W2Ir2PtB5 [Imm2, No. 44] by DFT-r2SCAN => heat of formation -0.35 eV per atom
Sr2Mg4Au3In [P-4m2, No. 115] by DFT-r2SCAN => interband contribution to ε2 at 0.5 eV 62, interband contribution to ε2 at 0.75 eV 47, interband contribution to ε2 at 1 eV 39, interband contribution to ε2 at 1.25 eV 25, interband contribution to ε2 at 1.5 eV 22, interband contribution to ε2 at 2 eV 10
Y2Co4InGe3 [P-4m2, No. 115] by DFT-r2SCAN => N_4d(EF) of Y in states/(eV·Y atom) 0.51, N_3d(EF) of Co in states/(eV·Co atom) 0.73, N_5s(EF) of In in states/(eV·In atom) 0.031, N_5p(EF) of In in states/(eV·In atom) 0.25, N_4s(EF) of Ge in states/(eV·Ge atom) 0.024, N_4p(EF) of Ge in states/(eV·Ge atom) 0.28
SrPdCuZn [R3m, No. 160] by DFT-r2SCAN => electric field gradient Vzz at Zn 7.88 ×10²¹ V/m², Zn quadrupolar asymmetry parameter ηQ 0.00, unsigned quadrupole coupling constant (QCC) of Zn 23.2 MHz, frequency of the uppermost Zn NQR line 6.97 MHz
CaZn2Al [Cmcm, No. 63] by DFT-r2SCAN => dNN(Zn–Zn) 2.53 Å, nearest-neighbour Zn–Al distance 2.70 Å, nearest-neighbour Ca–Zn distance 3.05 Å
Ba2Au4Ga3Sb [P-4m2, No. 115] by DFT-r2SCAN => number of electrons in occupied 5p states per Ba atom 6.0, centroid of the occupied Ba 5p PDOS (EF = 0) -13.76 eV, number of electrons in occupied 5d states per Au atom 9.6, centroid of the occupied Au 5d PDOS (EF = 0) -4.96 eV, number of electrons in occupied 4s states per Ga atom 1.6, centroid of the occupied Ga 4s PDOS (EF = 0) -6.14 eV
Ca2Cu(SeO2Cl)2(SeO3)2 [P-1, No. 2] by r2SCAN+U => calculated direct gap Eg^dir 2.59 eV
MnOsSb2O6 [P21/c, No. 14] by r2SCAN+U shifted to the HSE06 gap => calculated blueshift of the absorption onset from the bandgap 0.24 eV, E_onset (direct absorption, α = 10/μm) 1.82 eV, direct optical absorption coefficient α at λ = 589 nm 5.1 per μm, η_max of an ideal 0.5 μm thick solar cell (direct transitions only) 24.5 %
RbAgTe [P63/mmc, No. 194] by r2SCAN+rVV10 => number of electrons in occupied 5p states per Te atom 5.0, band center ε_5p − E_VBM of occupied Te states -2.20 eV
Na2LiCeF8 [P2/m] by DFT-HSE06 => maximum absolute local magnetic moment on F (atomic-sphere integration) 0.48 μB
Eu3VO5(OH)3 [P21/m] by DFT-r2SCAN => heat of formation -2.57 eV per atom
Sr8CrRh3O16 [I-42m, No. 121] by DFT-r2SCAN => density of states at the Fermi level 0.37 per eV per atom